Within r2SCAN, the PbMn2Cl6 (11-20) surface (space group P-31m) (9.7-Å-thick slab) is found to have a maximum local spin moment of 4.563 μ_B.
Within r2SCAN, Tl2MnSnTe4 (space group I-42m) (remark: not the ground state) is found to have a maximum local spin moment of 4.532 μ_B.